Calculated properties

When Nb_In (site 1 of 2) in InVO4-I (25% Nb doping) is calculated with HSE06, the a-axis length is 10.34 Å, the lattice parameter b is 9.328 Å, the lattice constant c is 7.060 Å, the average distance from the dopant site to its 6 nearest neighbors is 2.053 Å and the change in average atomic volume is -0.744 %.

We ran HSE06 on a (11-20)-oriented Cu2 Ni7 surface (space group P-31m) (6.4 Å thick) (remark: doubtful: the cells may be in different spin or electronic states, so their differences needn't come from the stated change) and found that its electron work function is 4.25 eV.

We ran r²SCAN on Ir1 Mg1 Ru1 Sn1 (space group F-43m) and found that its E_f is -0.33 eV atom⁻¹.

We ran r2SCAN+D4 on a (100)-oriented Al1 Cu1 Zn2 surface (space group I4/mmm) (7.5 Å thick) (remark: doubtful) and found that its N(E) within ~0.2 eV of E_F is 0.433 states/eV per atom.

When a (11-20)-oriented Pb2 S2 Sn1 Te1 surface (space group P-3m1) (8.5 Å thick) is calculated with HSEsol, the calculated bandgap energy is 1.52 eV.

We ran LDA on the (11-20) surface of LaIrNi2 (space group R3m) (6.3 Å film) and found that its electron work function is 3.98 eV.

When Cd substituting for Ti in BaTiO3 (space group Amm2) (1 in 8) is calculated with LDA+U (remark: doubtful), the calculated widest DOS gap near the Fermi level E_F is 2.647 eV. In experiments on undoped BaTiO3 (tetragonal, P4mm), the band gap is 3.2 eV (approximate).

We ran r2SCAN+D3(BJ) on a neutral Nb vacancy in ZrNbTe4 (space group C2/m) (36-atom cell, from the pure elements) and found that its formation energy is 2.77 eV.

When the (11-20) surface of Ti2Ta2Ru3Cu (space group R3m) (10.9 Å film) is calculated with PBEsol, the N(E) within ~0.2 eV of E_F is 0.615 states/eV per atom.

We ran rMS-RPBEl on MnCu3O4 (space group Fmmm) (remark: doubtful: it includes the strain energy of another functional's geometry) and found that its energy relative to the composition-weighted average of CuO and MnO in their P42/mmc forms is -67.54 meV per atom.

When ordered Ta0.5Nb0.5P (space group Pm) is calculated with PBEsol, the volume is 14.9 A^3/atom.

When a (111)-oriented delta-TiH2 surface (10.1 Å thick) is calculated with MACE-MPA-0 (machine-learned potential), the γ_surf is 1.42 J m-2.

We ran LDA on a thin (001)-oriented layer of Cu1 Li2 Sn2 (around 10 Å in thickness) and found that its electron work function is 3.99 eV.

When neutral H_i in Cu2 Mg1 Si2 Sr1 (space group P-3m1) (periodic cell with 24 atoms) is calculated with PBEsol, the N(E) within ~0.4 eV of E_F is 0.352 states/eV per atom.

We ran HSE06 on a (010) film of BeHg4Te5 (about 9 Å thick (on the ordered crystal's own axes), with S for the outermost Te) and found that its ionization potential is 5.75 eV.

When the (110) surface of PtNiAl2 (space group Fm-3m) (10.5 Å film) is calculated with PBEsol, the N(E) within ~0.2 eV of E_F is 0.462 states/eV per atom.

We ran PBEsol on neutral Mn_i in Mn (space group P6_3/mmc) (periodic cell with 36 atoms) and found that its N(E) within ~0.4 eV of E_F is 1.241 states/eV per atom.

When neutral v_Zr in Ga6 Mg1 Zr1 (space group P4/mmm) (periodic cell with 32 atoms) is calculated with HSE06, the N(E) within ~0.4 eV of E_F is 0.329 states/eV per atom.

When Pt3Ni7 (space group Pmm2) is calculated with EAM (force field), the volume is 12.0 A^3/atom.

We ran HSE06 on Li_Zn (next to 1 Rh, 9 Ti and 4 Zn) in Rh1 Ti3 Zn2 (space group P4mm) (on 1 of 8 sublattice sites) and found that its N(E) within ~0.4 eV of E_F is 0.452 states/eV per atom.

We ran r2SCAN+SOC on a (11-20)-oriented La1 S2 Y1 surface (space group R-3m) (3.9 Å thick) (remark: doubtful) and found that its N(E) within ~0.2 eV of E_F is 0.967 states/eV per atom.

When Cl_Se (site 4 of 7) in Hf3 S3 Se7 Ta2 (space group P3m1) (on 1 of 21 sublattice sites) is calculated with rVV10, the N(E) within ~0.4 eV of E_F is 0.384 states/eV per atom.

When a (010)-oriented Ag1 Br4 H2 Rb1 surface (space group I222) (8.1 Å thick) is calculated with TASK, the ionization potential is 6.42 eV.

When Sc2 Se2 Te1 (space group Immm) is calculated with TM, the calculated E_g^dir is 1.385 eV.

When Zn_Ag in Ag2 Hg1 O4 (space group I4_1/a) (on 1 of 8 sublattice sites) is calculated with LDA (remark: doubtful), the calculated widest DOS gap near the Fermi level E_F is 0.502 eV.

We ran HSE06 on neutral Co_i in Co1 O3 Pd1 (space group R-3) (vs. pure elements, 40 atoms/cell) (remark: doubtful: it includes the strain energy of another functional's geometry) and found that its formation energy is -1.20 eV.

When S_Ru in FeSi-type RuSi (on 1 of 16 sublattice sites) is calculated with PBEsol, the substitution energy E_sub is 3.07 eV.

We ran r²SCAN on In1 Sb1 (space group P3m1) and found that its a-axis length is 4.624 Å and its lattice constant c is 7.611 Å.

We ran SOGGA on the (110) surface of TaW2Mo (space group Fm-3m) (4.5 Å film) and found that its N(E) within ~0.2 eV of E_F is 0.956 states/eV per atom.

We ran PBEsol on Ti_V (site 4 of 7) in V15 W1 (space group Cmmm) (6.67% Ti doping) and found that its N(E) within ~0.4 eV of E_F is 1.593 states/eV per atom.

When a (110)-oriented Pt8 Ru1 surface (space group I4/mmm) (5.9 Å thick) is calculated with r²SCAN, the electron work function is 5.65 eV.

When Cr_Au in A15 Ta3Au (on 1 of 8 sublattice sites) is calculated with rev-vdW-DF2, the N(E) within ~0.4 eV of E_F is 1.015 states/eV per atom.